First-principles data

- Mg4ZnO5 (space group #12): r2SCAN+rVV10 hole polaron migration barrier 0.17 eV